First-principles data

formula & system & theory & remark & result \\
\hline
N-decorated O vacancy near the interface of amorphous HfO$_2$ on amorphous In$_2$O$_3$ & 1.3 Å into the a-In$_2$O$_3$ from interface 1 & HSE06 & one site in one model; a nearby site is lower; a lower state of another sort isn't counted; a lower structure may be missing; the defect moves or rebonds away from this site; includes a wider rearrangement of the stack; an unsure charge correction; not checked against measurements & energy gain on capture of a free N atom (positive if bound), Fermi level at the a-In$_2$O$_3$ conduction band minimum 3.26 eV \\
N-decorated V_O near the interface of HfO$_2$/SiO$_2$/Si(001) & 0.1 Å into amorphous SiO$_2$ from interface 1, the upper Si(001) face against SiO$_2$ & HISS & one site in one model; not checked against measurements & nitrogen binding energy (positive when bound, relative to the free atom) for a charge-conserving reaction at q = 0 4.96 eV; nitrogen binding energy (positive when bound, relative to the free atom) for a charge-conserving reaction at q = -1 7.90 eV; nitrogen binding energy referenced to the free atom for a Fermi level at the silicon valence band edge (positive when bound) 5.48 eV; N binding energy with respect to the isolated atom, Fermi energy at the centre of the Si band gap (positive if binding is favourable) 5.11 eV; binding energy relative to an isolated N atom with the Fermi level at the Si conduction band minimum (positive = bound) 5.82 eV \\